Formula  Symmetry  System  Functional  Remark  Result
TaPt  Pmma  (001) surface, 14.9 Å film  rev-vdW-DF2  doubtful: it includes the strain energy of another functional's geometry  surface energy per unit area 2.73 J m-2
MoRu6  C2/m  -  r2SCAN  -  min. internuclear distance 2.665 angstrom
intermetallic Hf<sub>2</sub>CrIr  No. 123  -  WC  -  DOS within ~0.4 eV of E<sub>F</sub> 0.793 states/eV per atom; spin polarization near E<sub>F</sub> -38.35 %; maximum spin magnetic moment on a single atom 1.135 μB
magnesium zinc oxide MgZnO<sub>2</sub>  No. 115  -  LDA  doubtful: it includes the strain energy of another functional's geometry  formation energy from the elements -2.17 eV atom⁻¹
SiSn  Fmmm  (001) surface, 21.9 Å film, hydrogen-capped  SevenNet-0 (machine-learned potential)  -  surface formation energy with respect to the bulk and H<sub>2</sub> molecules 0.893 J m-2
chromium palladium arsenide CrPdAs  No. 189  (10-10)-oriented surface, 11.2 Å film  PBEsol  -  magnetic moment 1.02 μB per atom
titanium tantalum aluminum carbide Ti<sub>3</sub>Ta<sub>2</sub>Al<sub>2</sub>C<sub>3</sub>  No. 160  -  r2SCAN  -  DOS within ~0.4 eV of E<sub>F</sub> 0.325 states/eV per atom
lead tin sulfide Pb<sub>5</sub>SnS<sub>6</sub>  No. 12  (010)-oriented surface, 12.5 Å film  vdW-DF3-opt1  -  EA 3.51 eV
TeBr4  C2/c  neutral He interstitial, 30-atom cell, Te-rich  BEEF-vdW  doubtful: it includes the strain energy of another functional's geometry  energy of formation 0.33 eV
cesium silver lead fluoride CsAgPbF<sub>6</sub>  No. 149  Ga<sub>Pb</sub> center, 25% Ga  LDA  -  net spin magnetic moment per cell 1 μB; maximum spin magnetic moment on a single atom 0.259 μB
titanium copper telluride Ti<sub>6</sub>CuTe<sub>2</sub>  No. 189  -  SevenNet-0 (machine-learned potential)  -  Voigt–Reuss–Hill shear modulus 33.70 GPa; modulus of elasticity (Hill average) 92.22 GPa; stiffness matrix element C11 157.7 GPa; stiffness matrix element C12 100.8 GPa; stiffness matrix element C13 95.45 GPa; stiffness matrix element C33 152.4 GPa
titanium tungsten niobium selenide TiW<sub>2</sub>NbSe<sub>8</sub>  No. 187  Mo<sub>W</sub> center, 1 in 8  OFR2  doubtful: the cells may differ in a second way, such as a distortion that only some of them made, so their differences needn't come from the stated change  DOS within ~0.4 eV of E<sub>F</sub> 0.339 states/eV per atom
Co<sub>2</sub>Si<sub>3</sub>Ge  No. 224  -  r2SCAN  -  D<sub>calc</sub> 5.867 g cm⁻³; mean nearest-neighbor separation 2.329 angstrom; cell parameter a 5.378 angstrom; mean interatomic distance between silicon and its 4 nearest neighbouring atoms 2.329 angstrom; mean interatomic distance between germanium and its 4 nearest neighbouring atoms 2.329 angstrom
lead bismuth sulfide PbBi<sub>2</sub>S<sub>4</sub>  No. 166  isolated sheet, 2 layers  LDA (VWN)  -  theoretical E<sub>g</sub> 0.76 eV
Ga<sub>6</sub>N<sub>3</sub>P<sub>2</sub>As  No. 21  Hg<sub>Ga</sub> center (site 2 of 2), 8.33% Hg  HISS  doubtful: the cells may be in different spin or electronic states, so their differences needn't come from the stated change  theoretical largest energy gap near the Fermi level 0.736 eV
SnSi<sub>6</sub>C  No. 156  C<sub>Si</sub><sup>×</sup> center (site 2 of 6), 32-atom cell, from the pure elements  LAK  doubtful: it includes the strain energy of another functional's geometry  energy of formation 1.32 eV
Mo<sub>3</sub>WS<sub>2</sub>Te<sub>6</sub>  No. 8  Va<sub>Te</sub><sup>×</sup> center (site 5 of 6), 24-atom cell, from the pure elements  r²SCAN+rVV10  -  energy of formation 2.98 eV
AlHf<sub>4</sub>C<sub>2</sub>Se  No. 187  S<sub>Se</sub> center, 1 in 4  MACE-MPA-0 (machine-learned potential)  -  energy of substitution -0.69 eV
intermetallic CuAl<sub>7</sub>  No. 123  Mn<sub>Cu</sub> center, 1 in 8  r²SCAN+rVV10  -  energy of substitution -0.51 eV
intermetallic BaRh<sub>2</sub>Zn  No. 166  Ag<sub>Rh</sub> center, 25% Ag  HISS  -  DOS within ~0.4 eV of E<sub>F</sub> 0.336 states/eV per atom
intermetallic Nb<sub>3</sub>Au<sub>2</sub>  No. 139  Co<sub>Au</sub> center, 1 in 10  HSE06  -  DOS within ~0.4 eV of E<sub>F</sub> 0.531 states/eV per atom
magnesium rhodium aluminum germanide Mg<sub>2</sub>RhAl<sub>4</sub>Ge<sub>2</sub>  No. 12  In<sub>Al</sub> center, 1 in 16  PBEsol  -  DOS within ~0.4 eV of E<sub>F</sub> 0.264 states/eV per atom
intermetallic Sc<sub>3</sub>CoIn<sub>2</sub>(110) surface  No. 123  6.7 Å film  PBEsol+DMFT  -  largest lasting magnetic moment of any d shell in the paramagnetic regime 0.663 μB; largest instantaneous d-shell magnetic moment 1.547 μB; quasiparticle mass renormalisation 1.209
CsNiI3  P63/mmc  (10-10) surface, 6.8 Å film  PBEsol  not the ground state  magnetic moment 0.40 μB per atom